At the r2SCAN meta-GGA level, an O atom (bonded to 1 In and 2 Ga at 1.84 to 2.15 Å) in amorphous InGaZnO4 (cooled at 3 K/ps) (defect-free, quenched sample 2) (remark: such values missed their lab check; a learned potential made the glass) shows a ¹⁷O quadrupole coupling constant (C_Q) of 5.08 MHz and an electric field gradient asymmetry parameter of 0.53. According to r2SCAN meta-GGA, an O atom (bonded to 2 Ga and 1 Zn at 1.86 to 2.06 Å) in amorphous ternary oxide containing gallium and zinc in a mole ratio of 2 to 1 (defect-free, quenched sample 1) (remark: such values missed their lab check; a learned potential made the glass) has a ¹⁷O quadrupole coupling constant (C_Q) of 5.15 MHz and an electric field gradient asymmetry parameter of 0.33. At the LAK on r²SCAN geometries level, an O atom (bonded to 1 In, 1 Ga and 1 Zn; 3.61 Å from the defect) at an O vacancy (charge +2; the missing O was bonded to 3 In and 1 Zn; nearest metals In at 2.2 Å, In at 2.2 Å, In at 2.4 Å, Zn at 2.9 Å and In at 3.6 Å) in amorphous oxide with a metal composition of In:Ga:Zn = 2:1:1 (remark: such values missed their lab check; a learned potential made the glass; includes a lasting rearrangement of the glass) shows a ¹⁷O quadrupole coupling constant (C_Q) of 4.32 MHz. At the HSE06 on r²SCAN geometries level, an O atom (bonded to 1 In, 2 Ga and 1 Zn at 1.83 to 2.30 Å) in amorphous oxide with a metal composition of In:Ga:Zn = 2:1:3 (defect-free, quenched sample 1) (remark: such values missed their lab check; a learned potential made the glass) shows a ¹⁷O quadrupole coupling constant (C_Q) of 3.66 MHz. At the r2SCAN meta-GGA level, an O atom (bonded to 3 Zn; to 4 Zn without the defect; 1.90 Å from the defect) at interstitial H (charge +1; as a hydroxyl; nearest metals Zn at 2.4 Å, Zn at 2.5 Å, Zn at 2.6 Å, Zn at 2.8 Å and Zn at 2.9 Å) in amorphous In-Ga-Zn oxide (In:Ga:Zn = 1:3:6) (remark: such values missed their lab check; a learned potential made the glass; includes a lasting rearrangement of the glass) shows a ¹⁷O quadrupole coupling constant (C_Q) of 2.91 MHz and an electric field gradient asymmetry parameter of 0.03. At the r2SCAN meta-GGA level, an O atom (bonded to 2 In and 2 Zn at 1.94 to 2.22 Å) in amorphous oxide with a metal composition of In:Ga:Zn = 2:1:2 (defect-free, quenched sample 2) (remark: such values missed their lab check; a learned potential made the glass) shows a ¹⁷O quadrupole coupling constant (C_Q) of -3.61 MHz and an electric field gradient asymmetry parameter of 0.45. At the r2SCAN meta-GGA level, an O atom (bonded to 1 Ga and 2 Zn; 3.68 Å from the defect) at an O vacancy holding one H (charge -1; as H on metal; the missing O was bonded to 2 Ga and 1 Zn; nearest metals In at 1.8 Å, Zn at 2.1 Å, Ga at 2.7 Å, In at 3.0 Å and Ga at 3.1 Å) in amorphous oxide with a metal composition of In:Ga:Zn = 1:1:2 (remark: such values missed their lab check; a learned potential made the glass; it may ionize in a larger cell; metals trap two of the electrons, and in HSE06 such forms are almost never as stable as charge +1) shows a ¹⁷O quadrupole coupling constant (C_Q) of 5.93 MHz and an electric field gradient asymmetry parameter of 0.26. At the LAK on r²SCAN geometries level, an O atom (bonded to 4 In at 2.13 to 2.40 Å) in amorphous ternary oxide containing indium and gallium in a mole ratio of 3 to 1 (defect-free, quenched sample 1) (remark: such values missed their lab check; a learned potential made the glass; the sign means little, as η is near 1) shows a ¹⁷O quadrupole coupling constant (C_Q) of 2.16 MHz. According to LAK on r²SCAN geometries, an O atom (bonded to 2 In, 1 Ga and 1 Zn; 3.94 Å from the defect) at an O vacancy holding one H (charge +1; as H on metal; the missing O was bonded to 3 In; nearest metals In at 2.1 Å, In at 2.1 Å, In at 2.1 Å, Ga at 3.5 Å and In at 3.8 Å) in amorphous oxide with a metal composition of In:Ga:Zn = 3:1:1 (remark: such values missed their lab check; a learned potential made the glass) has a ¹⁷O quadrupole coupling constant (C_Q) of -2.53 MHz. At the r2SCAN meta-GGA level, an O atom (bonded to 2 Ga and 1 Zn; 3.67 Å from the defect) at an O vacancy (charge 0; the missing O was bonded to 3 Ga; nearest metals Ga at 1.5 Å, Ga at 1.6 Å, Ga at 2.2 Å, Ga at 3.4 Å and Ga at 3.7 Å) in amorphous ternary oxide containing gallium and zinc in a mole ratio of 5 to 1 (remark: such values missed their lab check; a learned potential made the glass) shows a ¹⁷O quadrupole coupling constant (C_Q) of 5.95 MHz and an electric field gradient asymmetry parameter of 0.26. According to HSE06 on r²SCAN geometries, an O atom (bonded to 3 In; 3.71 Å from the defect) at interstitial H (charge +1; as a hydroxyl; nearest metals In at 2.7 Å, In at 2.7 Å, In at 2.7 Å, In at 2.8 Å and In at 2.9 Å) in In$_{2}$O$_{3}$ in the amorphous state (remark: such values missed their lab check; a learned potential made the glass) has a ¹⁷O quadrupole coupling constant (C_Q) of 5.00 MHz. At the LAK on r²SCAN geometries level, an O atom (bonded to 2 In and 1 Ga; 1.88 Å from the defect) at interstitial H (charge +1; as a hydroxyl; nearest metals In at 2.5 Å, In at 2.7 Å, Zn at 2.8 Å, In at 2.9 Å and In at 3.0 Å) in amorphous oxide with a metal composition of In:Ga:Zn = 5:1:3 (remark: such values missed their lab check; a learned potential made the glass) shows a ¹⁷O quadrupole coupling constant (C_Q) of 3.74 MHz. At the r2SCAN meta-GGA level, an O atom (bonded to 2 Ga and 1 Zn; 2.97 Å from the defect) at an O vacancy (charge 0; the missing O was bonded to 3 Ga; nearest metals Ga at 1.4 Å, Ga at 1.7 Å, Ga at 1.9 Å, Zn at 3.5 Å and Zn at 3.5 Å) in amorphous oxide with a metal composition of In:Ga:Zn = 1:3:2 (remark: such values missed their lab check; a learned potential made the glass) shows a ¹⁷O quadrupole coupling constant (C_Q) of 5.10 MHz and an electric field gradient asymmetry parameter of 0.78. At the HSE06 on r²SCAN geometries level, an O atom (bonded to 1 In, 1 Ga and 2 Zn; 2.74 Å from the defect) at an O vacancy holding one H (charge +1; as H on metal; the missing O was bonded to 2 In and 2 Zn; nearest metals Zn at 1.9 Å, In at 2.0 Å, In at 2.2 Å, Zn at 2.4 Å and Zn at 3.0 Å) in amorphous oxide with a metal composition of In:Ga:Zn = 5:1:6 (remark: such values missed their lab check; a learned potential made the glass; the sign means little, as η is near 1) shows a ¹⁷O quadrupole coupling constant (C_Q) of -2.59 MHz. According to LAK on r²SCAN geometries, an O atom (neighbours Ga at 1.89 Å (which has 4 O), Ga at 1.91 Å (5 O), Ga at 2.03 Å (4 O); 2.38 Å from the defect) at interstitial H (charge -1; as H on metal; nearest metals Zn at 1.6 Å, Ga at 1.8 Å, Ga at 2.7 Å, Ga at 3.4 Å and Ga at 3.4 Å) in amorphous oxide with a metal composition of In:Ga:Zn = 1:4:1 (remark: such values missed their lab check; a learned potential made the glass; usually not the lowest form at this charge) has a ¹⁷O quadrupole coupling constant (C_Q) of 5.55 MHz and an electric field gradient asymmetry parameter of 0.43. At the LAK on r²SCAN geometries level, an O atom (bonded to 2 In and 2 Ga; to 2 In and 1 Ga without the defect; 2.58 Å from the defect) at interstitial H (charge -1; as H on metal; nearest metals In at 1.9 Å, In at 2.0 Å, Ga at 2.6 Å, In at 2.9 Å and Ga at 3.4 Å) in amorphous ternary oxide containing indium and gallium in a mole ratio of 1 to 1 (remark: such values missed their lab check; a learned potential made the glass; usually not the lowest form at this charge; includes a lasting rearrangement of the glass) shows a ¹⁷O quadrupole coupling constant (C_Q) of -2.80 MHz. At the HSE06 on r²SCAN geometries level, an O atom (bonded to 1 In and 2 Ga; 3.83 Å from the defect) at interstitial H (charge -1; as a hydroxyl; nearest metals Ga at 2.5 Å, In at 2.6 Å, Ga at 2.6 Å, In at 2.8 Å and Ga at 2.9 Å) in amorphous ternary oxide containing indium and gallium in a mole ratio of 1 to 2 (remark: such values missed their lab check; a learned potential made the glass; metals trap two of the electrons, and in HSE06 such forms are almost never as stable as charge +1; includes a lasting rearrangement of the glass) shows a ¹⁷O quadrupole coupling constant (C_Q) of 5.93 MHz. According to HSE06 on r²SCAN geometries, an O atom (bonded to 4 In; 3.26 Å from the defect) at an O vacancy (charge +2; the missing O was bonded to 2 In, 1 Ga and 1 Zn; nearest metals Zn at 1.9 Å, In at 2.3 Å, In at 2.5 Å, Ga at 2.5 Å and Ga at 3.6 Å) in amorphous In-Ga-Zn oxide (In:Ga:Zn = 10:1:1) (remark: such values missed their lab check; a learned potential made the glass) has a ¹⁷O quadrupole coupling constant (C_Q) of -3.36 MHz. According to LAK on r²SCAN geometries, an O atom (bonded to 1 In, 1 Ga and 1 Zn; 3.41 Å from the defect) at interstitial H (charge -1; as a hydroxyl; nearest metals In at 2.7 Å, In at 2.8 Å, In at 2.8 Å, Ga at 2.9 Å and Zn at 3.3 Å) in amorphous oxide with a metal composition of In:Ga:Zn = 3:1:2 (remark: such values missed their lab check; a learned potential made the glass; it may ionize in a larger cell; metals trap two of the electrons, and in HSE06 such forms are almost never as stable as charge +1) has a ¹⁷O quadrupole coupling constant (C_Q) of 5.90 MHz. According to r2SCAN meta-GGA, an O atom (bonded to 2 In and 2 Ga; 2.85 Å from the defect) at an O vacancy holding one H (charge -1; as H on metal; the missing O was bonded to 3 In and 1 Zn; nearest metals In at 2.2 Å, In at 2.2 Å, Zn at 2.3 Å, In at 2.3 Å and Ga at 3.2 Å) in amorphous oxide with a metal composition of In:Ga:Zn = 4:2:3 (remark: such values missed their lab check; a learned potential made the glass; it may ionize in a larger cell; metals trap two of the electrons, and in HSE06 such forms are almost never as stable as charge +1) has a ¹⁷O quadrupole coupling constant (C_Q) of 3.04 MHz and an electric field gradient asymmetry parameter of 0.36. According to LAK on r²SCAN geometries, an O atom (bonded to 1 In and 2 Ga at 1.82 to 2.25 Å) in amorphous oxide with a metal composition of In:Ga:Zn = 2:3:1 (defect-free, quenched sample 2) (remark: such values missed their lab check; a learned potential made the glass) has a ¹⁷O quadrupole coupling constant (C_Q) of 5.84 MHz. According to LAK on r²SCAN geometries, an O atom (bonded to 3 Ga; 2.50 Å from the defect) at interstitial H (charge -1; as H on metal; nearest metals Zn at 1.6 Å, Zn at 1.9 Å, Ga at 2.2 Å, Ga at 3.0 Å and Ga at 3.1 Å) in amorphous Ga-Zn oxide (Ga:Zn = 1:1) (remark: such values missed their lab check; a learned potential made the glass; usually not the lowest form at this charge) has a ¹⁷O quadrupole coupling constant (C_Q) of 6.15 MHz. At the HSE06 on r²SCAN geometries level, an O atom (bonded to 3 In and 1 Ga; 2.52 Å from the defect) at interstitial H (charge -1; as H on metal; nearest metals Zn at 1.8 Å, In at 1.8 Å, In at 2.8 Å, Ga at 2.9 Å and In at 3.0 Å) in amorphous oxide with a metal composition of In:Ga:Zn = 4:1:1 (remark: such values missed their lab check; a learned potential made the glass; usually not the lowest form at this charge) shows a ¹⁷O quadrupole coupling constant (C_Q) of -1.69 MHz. According to r2SCAN meta-GGA, an O atom (bonded to 2 In and 2 Ga; 3.18 Å from the defect) at an O vacancy (charge +2; the missing O was bonded to 3 Ga; nearest metals Ga at 1.7 Å, Ga at 2.1 Å, Ga at 2.2 Å, Ga at 2.4 Å and Ga at 3.2 Å) in amorphous ternary oxide containing indium and gallium in a mole ratio of 1 to 5 (remark: such values missed their lab check; a learned potential made the glass) has a ¹⁷O quadrupole coupling constant (C_Q) of 1.96 MHz and an electric field gradient asymmetry parameter of 0.68.